Calculated properties

* 8-cation-layer α-Al2O3(01-12) slab (corundum, R-3c) in vacuum, orientation given for a 4.8 × 4.8 × 13.0 Å bulk cell, uncapped film at its equilibrium in-plane lattice constants, areas referred to the as-cut film: r2SCAN+rVV10 (remark: not checked against measurements) lower principal in-plane strain from the bulk's lattice (positive if tensile) -0.53 %, higher principal in-plane strain from the bulk's lattice (positive if tensile) 0.08 %, energy gained by relaxing the in-plane lattice 0.8 meV per cation
* one Ta atom on a free-standing 1H-WSe2 sheet with an isolated W vacancy, at its adsorption site for approach from above: r2SCAN+rVV10 (remark: the spin state depends on the k-mesh) Hirshfeld moment of Ta 0.06 μB, net spin moment 1 μB
* amorphous InGaZnO4 (a-InGaZnO4), O atom (bonded to 1 In, 1 Ga and 1 Zn at 1.84 to 2.05 Å), pristine structure from quench run 3: r2SCAN with semicore states (remark: such values missed their lab check; a learned potential made the glass) quadrupole coupling C_Q of ¹⁷O 5.25 MHz
* GeSi3 [P-4m2], interstitial Ta, an ordered alloy: HSE06 hybrid DFT (remark: a lower state may be missing; spin-orbit coupling matters here, and is left out; less sure for a partly filled d or f shell; this method missed its lab check) transition level above valence band (+1/0) 0.50 eV, transition level below conduction band (+1/0) 0.42 eV
* In-Ga-Zn oxide (amorphous, 3:1:1 metal atomic ratio), In atom (bonded to 5 O; 3.63 Å from the defect) at an O vacancy (charge +2; the missing O was bonded to 3 In; nearest metals In at 2.2 Å, In at 2.2 Å, In at 2.7 Å, In at 3.4 Å and In at 3.6 Å): r2SCAN meta-GGA (remark: not checked against measurements; a learned potential made the glass; includes a lasting rearrangement of the glass; without the cell's charged background, about 0.2 eV higher per unit of positive charge; with the core hole its sign may differ) initial-state In 1s binding-energy shift (relative to its element's mean in the defect-free film) 0.21 eV, initial-state In 1s binding-energy shift (relative to the same atom without the defect) 0.03 eV
* one iodine atom incorporated on the iridium sublattice of IrSi at 3.5 Å below the silicon-terminated (011) face, b < a < c setting: rev-vdW-DF2 (remark: a whole plane shifted sideways, so it may depend on the slab's size; metastable, as a structure with a displaced host atom lies lower) height of I above the clean surface's top atoms -3.43 Å, displacement of I from the lattice site 0.43 Å, distance from I to the nearest Si 2.58 Å, distance from I to the nearest Ir 2.79 Å, Bader charge of I -0.10 e, largest displacement of a host atom 0.69 Å
* hydrogenated amorphous silicon nitride (a-SiN:H, 20 at.% H, Si44N62H26 supercell), one CO molecule, static geometry at the minimum-energy site of one simulation cell, centre 2.26 Å from the closest atom of the guest-free glass, closest contact C···H = 2.28 Å: r2SCAN+rVV10 (remark: the glass is a bond-switching model; for the intact gas, which may also react with the glass) Bader charge of the molecule -0.06 e, bond length in the molecule 1.141 Å, largest displacement of an atom of the glass 0.23 Å, strain energy of the glass 0.07 eV
* gas-phase dissociation SnMe2(NH2) → SnMe(NH2) + CH3: CCSD(T)//ωB97X-D3(BJ) (remark: not checked against measurements) bond dissociation energy at 0 K 1.19 eV
* I in place of one Si atom in the top plane of the Si-terminated MnP-type RhSi(011) surface, I relaxes to an off-site position, axes chosen so that b < a < c: rev-vdW-DF2 height of I above the clean surface's top atoms 0.85 Å, displacement of I from the lattice site 0.85 Å, distance from I to the nearest Rh 2.74 Å, distance from I to the nearest Si 3.08 Å, Bader charge of I -0.03 e, largest displacement of a host atom 0.08 Å
* In-Ga-Zn oxide (amorphous, 1:3:6 metal atomic ratio), Ga atom (with a share of the trapped electrons; neighbours O at 1.84, 1.86 and 1.89 Å; nearest metal Ga at 2.74 Å; 1.43 Å from the defect) at an O vacancy (charge 0; the missing O was bonded to 2 Ga and 2 Zn; nearest metals Ga at 1.4 Å, Ga at 1.6 Å, Zn at 2.1 Å, Zn at 2.5 Å and Zn at 3.3 Å): r2SCAN ΔSCF (remark: not checked against measurements; a learned potential made the glass) core-level Ga 2p binding-energy shift (relative to its element's mean in the defect-free film) -0.65 eV
* dissociation of SiH3Br* into SiH3* and Br* on Si-terminated hexagonal MoSi2(10-11): RPBE//rev-vdW-DF2 (remark: the saddle is mainly another motion than the bond's breaking; further bonds break past the saddle; the reactant is unbound in this method, so this means little) activation barrier from the adsorbed reactant 0.34 eV
* zinc-blende gallium(III) arsenide, O substituting for As (OAs), charge 0, spin 1/2, about C3v symmetry, nucleus: As with 4 Ga at 2.45 to 2.51 Å, 4.57 Å from the atom with the most spin, mean of 6 alike: r2SCAN on HSE06 geometries (remark: this charge is never the stable one; the isotropic part lacks core polarization; in a test radical the isotropic part was over 25% off the all-electron value) isotropic ⁷⁵As hyperfine coupling a 3.46 MHz, axial ⁷⁵As hyperfine coupling b (A∥ = a + 2b) 2.10 MHz
* wurtzite AlN [P63mc], Cl on N's site, charge +2, no free-carrier scattering, 1e20 defects/cm³, averaged over directions: HSE06 (partly with r2SCAN force constants) + T-matrix and Boltzmann transport (remark: the same calculation in r2SCAN missed its lab check on dopants that give free carriers; the defect's scattering is probably a little low) lattice thermal conductivity at 300 K (with only the defect's force-constant change) 192 W/(m K)
* polar orthorhombic (Pca21) Hf0.5Zr0.5O2, (001) film at -3% biaxial strain, one quasi-random Hf16Zr16O64 cell, uniform polarization reversal with oxygen crossing the cation planes, through Pbcm: DFT-LDA (remark: not checked against measurements) switching barrier 111.2 meV per formula unit, spontaneous polarization (half the charge switched along c) 66.2 μC/cm²
* Hf(NMe2)4 adsorbed on hydroxylated monoclinic HfO2(001), with 7.6 bridging OH per nm², undissociated, 0.95 molecules/nm²: RPA+rSE@PBEsol//r2SCAN+rVV10 (remark: not checked against measurements; at best metastable, as a reacted form is lower in r2SCAN+rVV10) adsorption energy (negative if bound) -2.72 eV
* interfacial H at coincident Mo(110)/3C-SiC(111) (Si-terminated), most stable interstitial site, 0.84 nm² per solute atom, 6:5 coincidence of surface unit cells, 19.5° in-plane rotation, strain in SiC of 2.3% and 0.2%: r2SCAN meta-GGA (remark: not checked against measurements; an idealized interface, with no sites tried inside the SiC) segregation energy from an interstitial site in bulk Mo (negative if bound) -0.75 eV